{"compound": "Cu₂NiTi", "space_group": "#139", "method": "G₀W₀@r²SCAN", "G0W0 electron lifetime at 2 eV [fs]": 2.8, "G₀W₀ IMFP for 2 eV electrons [nm]": 1.0, "G₀W₀ IMFP for 5 eV electrons [nm]": 0.8, "G0W0 hole lifetime at 2 eV [fs]": 7.1, "hot-hole inelastic mean free path λ_h at 2 eV from one-shot GW [nm]": 1.2}
{"compound": "Y3S4", "space_group": "Pm-3m", "method": "G₀W₀@r²SCAN", "G0W0 electron lifetime at 2 eV [fs]": 4.9, "G₀W₀ IMFP for 2 eV electrons [nm]": 3.5, "G₀W₀ IMFP for 5 eV electrons [nm]": 0.9, "G0W0 hole lifetime at 2 eV [fs]": 15.7, "hot-hole inelastic mean free path λ_h at 2 eV from one-shot GW [nm]": 4.9}
{"compound": "Ag₃MgY₄", "space_group": "#229", "system": "start: r²SCAN", "method": "G₀W₀@r²SCAN", "G0W0 electron lifetime at 2 eV [fs]": 3.5, "G₀W₀ IMFP for 2 eV electrons [nm]": 1.3, "G0W0 hole lifetime at 2 eV [fs]": 2.8, "hot-hole inelastic mean free path λ_h at 2 eV from one-shot GW [nm]": 1.7, "G₀W₀ IMFP for 5 eV electrons [nm]": 0.3}
{"compound": "BeHfSi", "space_group": "#109", "method": "G₀W₀@r²SCAN", "G0W0 electron lifetime at 2 eV [fs]": 24.9, "G₀W₀ IMFP for 2 eV electrons [nm]": 15.3, "G₀W₀ IMFP for 5 eV electrons [nm]": 1.4, "G0W0 hole lifetime at 2 eV [fs]": 25.0, "hot-hole inelastic mean free path λ_h at 2 eV from one-shot GW [nm]": 11.1}
{"compound": "Hg5Bi2", "space_group": "R-3m", "system": "start: r²SCAN", "method": "G₀W₀@r²SCAN", "G0W0 electron lifetime at 2 eV [fs]": 8.4, "G₀W₀ IMFP for 2 eV electrons [nm]": 8.6, "G0W0 hole lifetime at 2 eV [fs]": 7.6, "hot-hole inelastic mean free path λ_h at 2 eV from one-shot GW [nm]": 6.7, "G₀W₀ IMFP for 5 eV electrons [nm]": 2.7}
{"compound": "hexagonal B₂Ta", "method": "G₀W₀@r²SCAN", "G0W0 electron lifetime at 2 eV [fs]": 9.4, "G₀W₀ IMFP for 2 eV electrons [nm]": 9.0, "G₀W₀ IMFP for 5 eV electrons [nm]": 2.1, "G0W0 hole lifetime at 2 eV [fs]": 13.0, "hot-hole inelastic mean free path λ_h at 2 eV from one-shot GW [nm]": 11.7}
{"compound": "1T-SiTe₂", "method": "G₀W₀@r²SCAN", "G0W0 electron lifetime at 2 eV [fs]": 3.3, "G₀W₀ IMFP for 2 eV electrons [nm]": 1.8, "G₀W₀ IMFP for 5 eV electrons [nm]": 1.5, "G0W0 hole lifetime at 2 eV [fs]": 2.6, "hot-hole inelastic mean free path λ_h at 2 eV from one-shot GW [nm]": 1.9}
{"compound": "AlB₄Mg", "space_group": "#71", "method": "G₀W₀@r²SCAN", "G0W0 electron lifetime at 2 eV [fs]": 14.9, "G₀W₀ IMFP for 2 eV electrons [nm]": 19.7, "G₀W₀ IMFP for 5 eV electrons [nm]": 3.8, "G0W0 hole lifetime at 2 eV [fs]": 9.1, "hot-hole inelastic mean free path λ_h at 2 eV from one-shot GW [nm]": 9.5}
{"compound": "AsLiSr₂", "space_group": "#160", "system": "start: r²SCAN", "method": "G₀W₀@r²SCAN", "G0W0 electron lifetime at 2 eV [fs]": 3.3, "G₀W₀ IMFP for 2 eV electrons [nm]": 1.0, "G0W0 hole lifetime at 2 eV [fs]": 8.6, "hot-hole inelastic mean free path λ_h at 2 eV from one-shot GW [nm]": 2.0, "G₀W₀ IMFP for 5 eV electrons [nm]": 0.4}
{"compound": "HgCd2", "space_group": "P63/mmc", "system": "start: r²SCAN", "method": "G₀W₀@r²SCAN", "G0W0 electron lifetime at 2 eV [fs]": 14.4, "G₀W₀ IMFP for 2 eV electrons [nm]": 22.1, "G0W0 hole lifetime at 2 eV [fs]": 11.6, "hot-hole inelastic mean free path λ_h at 2 eV from one-shot GW [nm]": 17.3, "G₀W₀ IMFP for 5 eV electrons [nm]": 3.8}
{"compound": "LiCu2Sb", "space_group": "I4/mmm", "method": "G₀W₀@r²SCAN", "G0W0 electron lifetime at 2 eV [fs]": 12.3, "G₀W₀ IMFP for 2 eV electrons [nm]": 9.6, "G₀W₀ IMFP for 5 eV electrons [nm]": 3.5, "G0W0 hole lifetime at 2 eV [fs]": 14.8, "hot-hole inelastic mean free path λ_h at 2 eV from one-shot GW [nm]": 10.7}
{"compound": "Sn2SbAs2", "space_group": "R-3m", "method": "G₀W₀@r²SCAN", "G0W0 electron lifetime at 2 eV [fs]": 7.8, "G₀W₀ IMFP for 2 eV electrons [nm]": 10.4, "G₀W₀ IMFP for 5 eV electrons [nm]": 2.1, "G0W0 hole lifetime at 2 eV [fs]": 11.2, "hot-hole inelastic mean free path λ_h at 2 eV from one-shot GW [nm]": 10.1}
{"compound": "β-Ge₂Mo", "space_group": "#139", "method": "G₀W₀@r²SCAN", "G0W0 electron lifetime at 2 eV [fs]": 16.2, "G₀W₀ IMFP for 2 eV electrons [nm]": 8.0, "G₀W₀ IMFP for 5 eV electrons [nm]": 2.1, "G0W0 hole lifetime at 2 eV [fs]": 15.8, "hot-hole inelastic mean free path λ_h at 2 eV from one-shot GW [nm]": 5.6}
{"compound": "AlCu₂In₃", "space_group": "#160", "method": "G₀W₀@r²SCAN", "G0W0 electron lifetime at 2 eV [fs]": 15.7, "G₀W₀ IMFP for 2 eV electrons [nm]": 20.3, "G₀W₀ IMFP for 5 eV electrons [nm]": 3.9, "G0W0 hole lifetime at 2 eV [fs]": 10.8, "hot-hole inelastic mean free path λ_h at 2 eV from one-shot GW [nm]": 9.8}
{"compound": "As₂SbSn₃", "space_group": "#164", "system": "start: r²SCAN", "method": "G₀W₀@r²SCAN", "G0W0 electron lifetime at 2 eV [fs]": 13.9, "G₀W₀ IMFP for 2 eV electrons [nm]": 17.1, "G0W0 hole lifetime at 2 eV [fs]": 7.2, "hot-hole inelastic mean free path λ_h at 2 eV from one-shot GW [nm]": 6.6, "G₀W₀ IMFP for 5 eV electrons [nm]": 3.2}
{"compound": "PSSc₂", "space_group": "#123", "method": "G₀W₀@r²SCAN", "G0W0 electron lifetime at 2 eV [fs]": 3.4, "G₀W₀ IMFP for 2 eV electrons [nm]": 1.1, "G₀W₀ IMFP for 5 eV electrons [nm]": 0.6, "G0W0 hole lifetime at 2 eV [fs]": 16.3, "hot-hole inelastic mean free path λ_h at 2 eV from one-shot GW [nm]": 9.0}